Simulation summary

Al3PAsSb [P3m1, no. 156] | B3LYP | calculated smallest valence-to-conduction band gap at the same k-point 1.931 eV
TiPdSn [F-43m], on the lattice of HfPdSn | HSE06 hybrid DFT | calculated smallest valence-to-conduction band gap at the same k-point 1.599 eV
Mo3WS6Se2 [P3m1, no. 156] | PBE0 | calculated smallest valence-to-conduction band gap at the same k-point 2.279 eV
CaPdF6 [R-3], -3% biaxial strain in the (0001) plane | DFT (PBEsol) | calculated smallest valence-to-conduction band gap at the same k-point 2.145 eV
Hg6S5Se [P-4m2, no. 115] | HSE06+D3(BJ) | calculated smallest valence-to-conduction band gap at the same k-point 0.296 eV
bixbyite aluminium oxide [Ia-3, no. 206] | DFT (PBE) | calculated smallest valence-to-conduction band gap at the same k-point 5.254 eV [expt.: Al2O3 (α, R-3c): band gap 8.8 eV (300 K)]
SnTiPb2O6 [P4/mmm, no. 123] | B3LYP | calculated smallest valence-to-conduction band gap at the same k-point 3.400 eV
NbTaO5 [P21/m, no. 11] | HSE03 | calculated smallest valence-to-conduction band gap at the same k-point 3.909 eV
Na3BrI2 [P-3m1, no. 164] | PBE0@PBE | calculated smallest valence-to-conduction band gap at the same k-point 5.043 eV
PbGeSi14 [P-42m, no. 111] | DFT-LDA | calculated smallest valence-to-conduction band gap at the same k-point 0.158 eV
W2InCuO8 [C2/c, no. 15] | B3LYP | calculated smallest valence-to-conduction band gap at the same k-point 1.954 eV
brookite TiO2 [Pbca], -0.8% biaxial strain in the (010) plane | DFT (PBE) | calculated smallest valence-to-conduction band gap at the same k-point 2.410 eV [expt.: unstrained TiO2 (brookite, Pbca): band gap 3.2 eV (direct)]